Calculated properties

Task: estimate the HSEsol result for corundum-type Ti2O3.
Answer: density 4.67 g/cm³ and energy above competing phases 13 meV/atom
Experimentally, it has a density of 4.56 g/cm³.

Q: What does r2SCAN give for NbZn2Al (P4/mmm)?
A: The energy of formation is -0.3 eV/atom.

Task: estimate the r2SCAN result for TcPt3 (R-3m, No. 166).
Answer: shear modulus 86 GPa and Young's modulus 234 GPa

Task: estimate the r2SCAN result for CsCl-type HfRh.
Answer: root-mean-square Fermi velocity 6.22 10⁵ m/s, plasma frequency along a 7.14 eV, plasma frequency along b 7.14 eV and plasma frequency along c 7.14 eV

Q: What does r2SCAN give for KZr30Ge6Si2N10Te4 (P2/m, No. 10)?
A: The volume is 19 Å³/atom.

Q: What does r²SCAN+rVV10 give for NiNb6S14 (R3, No. 146)?
A: The volume is 19 Å³/atom.

Q: What does r²SCAN+rVV10 give for a neutral vacant antimony site (VSb) in Ir3OsSb3Te2S3 (R3, No. 146) (Sb-rich conditions)?
A: The defect formation energy is 4.8 eV.

Q: What does r2SCAN give for Hf3TaCd2B6 (P3m1, No. 156)?
A: The calculated band gap is 0.0 eV.

Q: What does r2SCAN give for the (-111) face of Mn2Fe7Si3 (P-1, No. 2)?
A: The surface energy is 1.9 J/m2.

Q: What does r²SCAN+D4 give for Lu6Y4Te15 (C2/m, No. 12)?
A: The density is 6.52 g/cm³ and the energy above competing phases is 48 meV/atom.

Task: estimate the r2SCAN result for SnTa2O6 (P21/m, No. 11).
Answer: density 7.05 g/cm³, energy above competing phases 79 meV/atom and cohesive energy 6.69 eV/atom

Q: What does r2SCAN give for the (001) face of Hf3ZnO (Cmcm, No. 63)?
A: The surface energy is 2.0 J/m2.

Task: estimate the r2SCAN result for the (211) surface of Sr4Bi2Te (I-42d) (remark: perhaps lowered by a distortion).
Answer: surface energy 0.6 J/m2

Task: estimate the r2SCAN result for the (001) face of Zr4Ge4Sb3As (P4mm, No. 99).
Answer: surface energy 0.8 J/m2

Q: What does r²SCAN, against HSE06's band edges give for sodium on the cadmium site (NaCd) in PbCd3Si2O9 (P21/c, No. 14)?
A: The defect's acceptor level, above the valence-band top is 1.20 eV and the defect's deepest level, from the nearer band edge is 1.13 eV.

Task: estimate the the study of adsorption in BEEF-vdW (on RPBE's structures) result for the (51-1) face of HfTi2CN2 (C2/m, No. 12).
Answer: spread of the adsorption energy of H over BEEF-vdW's ensemble 0.24 eV